compound  space group  case  functional  result
MgGe3S2Se2  R-3m  -  r2SCAN meta-GGA  formation energy from the elements -0.49 eV per atom
YLuO3  Pnma  +3% (001) biaxial strain  DFT (PBEsol)  lowest optical phonon frequency at Γ (imaginary shown as negative) 56.74 cm-1; ε∞ (isotropic average) 4.518; long-wavelength index of refraction (isotropic average) 2.126